Fe2RuCo3Ga6 (C2/m) by SevenNet-l3i5 (machine-learned potential) (remark: doubtful: the cell and its end members may not have kept one structure) -> energy of mixing from FeCoGa2 and RuCoGa2 in the P4/mmm structure 14.58 meV/atom